r²SCAN+D3(BJ)-ATM predicts that the (10-10) face of B6Sc2Ti (P6/mmm, No. 191) (t_film = 9.3 Å) has a work function of 3.67 eV.
PBEsol gives Co2CuTa3 (P4/mmm, No. 123) a volume of 14.0 Å³ per atom.
optB88-vdW gives Ir3LaNi2 (P6/mmm, No. 191) a density of states within about 0.4 eV of the Fermi level of 0.940 states/eV per atom.
HSE06 predicts that a (100)-oriented film of RhSiTi (about 12 Å thick, with tantalum in place of the outermost titanium) has a density of states within about 0.2 eV of the Fermi level of 0.402 states/eV per atom.
PBEsol predicts that In substituting for Si in Na4MgSi2Se6 (C2) (1 in 4) has a net spin moment of the cell of 0.999 μB and a largest spin moment on one atom of 0.105 μB.
vdW-DF3-opt2 predicts that D022 vanadium trialuminide (I4/mmm, No. 139) has a density of states within about 0.4 eV of the Fermi level of 0.292 states/eV per atom.
HISS+SOC gives a 2D sheet of Se6TaZr2 (R-3, No. 148) (2 ML) a work function of 5.06 eV.
BLYP+D3(BJ) predicts that a sheet of LaFI2 (P63/mmc) (2 layers) has an electron affinity of 3.54 eV.
PBEsol gives a niobium atom occupying a tantalum lattice site in 1:2 ordered perovskite barium calcium tantalate (substituted fraction x = 1/6) a substitution energy of 0.65 eV.
HSE12s predicts that the (100) face of FeIr2 (C2/m, No. 12) (t_film = 18.6 Å) (remark: not the ground state) has a computed band gap of 0.00 eV.
HSE06 predicts that the (001) surface of SrZnF4 (I41/a) (8.7 Å film) has a computed smallest direct gap of 7.237 eV.
r2SCAN gives the (10-11) face of SSc4 (R-3m, No. 166) (t_film = 11.7 Å) a surface energy of 1.14 J/m².